{"formula": "Ni3C", "sg": "R-3c", "case": "(0001) surface, ending in half a plane of C over 3 Ni", "xc": "DFT (r2SCAN)", "tensile surface stress averaged over directions [N/m]": 2.8}
{"formula": "rhombohedral GeAs₂Se₄", "sg": "R-3m, no. 166", "case": "(10-17) surface plane, half a plane of GeAs₂Se₂ termination above Se", "xc": "r²SCAN+rVV10", "tensile surface stress averaged over directions [N/m]": -0.1}
{"formula": "orthorhombic C₆H₁₂Cl₂GeSe₂", "sg": "Cmc2₁, no. 36", "case": "(110) surface plane, H termination above Ge", "xc": "r²SCAN+rVV10", "tensile surface stress averaged over directions [N/m]": 0.1}
{"formula": "tetragonal GaMnTi₂", "sg": "P4/mmm, no. 123", "case": "(101) surface plane, half a plane of Mn termination above Ti", "xc": "DFT (r2SCAN)", "tensile surface stress averaged over directions [N/m]": 1.8}
{"formula": "La2AlSb4", "sg": "P-4m2", "case": "(100) surface, ending in half a plane of LaSb2 over LaAlSb2", "xc": "r²SCAN+rVV10", "tensile surface stress averaged over directions [N/m]": 1.1}
{"formula": "orthorhombic ordered Sn₀.₂₅Ge₀.₇₅Te", "sg": "Pmn2₁, no. 31", "case": "(010) surface plane, Ge termination above SnTe₄", "xc": "r²SCAN+rVV10", "tensile surface stress averaged over directions [N/m]": -0.1}
{"formula": "tetragonal HfTe₄", "sg": "P4/mcc, no. 124", "case": "(100) surface plane, Te termination above Te and Hf", "xc": "r²SCAN+rVV10", "tensile surface stress averaged over directions [N/m]": -0.2}
{"formula": "3R-AgNiO2", "sg": "R-3m", "case": "(01-12) surface, ending in O over AgNi", "xc": "DFT (r2SCAN)", "tensile surface stress averaged over directions [N/m]": 2.6}
{"formula": "hexagonal GaAu₂Y", "sg": "P6₃/mmc, no. 194", "case": "(10-10) surface plane, half a plane of Ga termination above YAu₂", "xc": "DFT (r2SCAN)", "tensile surface stress averaged over directions [N/m]": 0.8}
{"formula": "monoclinic La₆SiSe₃S₂", "sg": "C2/m, no. 12", "case": "(100) surface plane, La₂SeS termination above La₂SiSe", "xc": "r²SCAN+rVV10", "tensile surface stress averaged over directions [N/m]": 1.2}
{"formula": "rhombohedral MgMnC₂O₆", "sg": "R-3, no. 148", "case": "(01-12) surface plane, half a plane of O termination above half a plane of C₂O₂, half a plane of O and MgMn", "xc": "r²SCAN+U", "tensile surface stress averaged over directions [N/m]": 1.0}
{"formula": "hexagonal molybdenum dinitride", "sg": "P-6m2, no. 187", "case": "(0001) surface plane, N termination above Mo", "xc": "DFT (r2SCAN)", "tensile surface stress averaged over directions [N/m]": -4.2}
{"formula": "Cd2BeO3", "sg": "Cmc21", "case": "(110) surface, ending in O over CdBeO", "xc": "DFT (r2SCAN)", "tensile surface stress averaged over directions [N/m]": -1.0}
{"formula": "antiperovskite Ba3SnO", "sg": "Pm-3m", "case": "(111) surface, ending in half a plane of O over Ba3Sn", "xc": "r²SCAN+rVV10", "tensile surface stress averaged over directions [N/m]": 0.0}
{"formula": "beta-gallia", "sg": "C2/m, no. 12", "case": "(20-1) surface plane, half a plane of Ga termination above 2 O", "xc": "DFT (r2SCAN)", "tensile surface stress averaged over directions [N/m]": -0.9}
{"formula": "rhombohedral MgSc₂O", "sg": "R-3m, no. 166", "case": "(10-11) surface plane, half a plane of Mg termination above Sc", "xc": "DFT (r2SCAN)", "tensile surface stress averaged over directions [N/m]": 1.2}